Calculated properties

formula & space group & case & method & remark & result \\
\hline
rhombohedral Sb & R-3m & +2% biaxial strain in the (0001) plane, other dimensions held & DFT-r2SCAN & doubtful & electronic DOS in a window of about ±0.2 eV centered on the Fermi energy 0.064 states/eV per atom \\
AlBNP & P3m1 & +0.8% biaxial strain in the (0001) plane & DFT-PBEsol & - & (0001) out-of-plane strain -0.245 % \\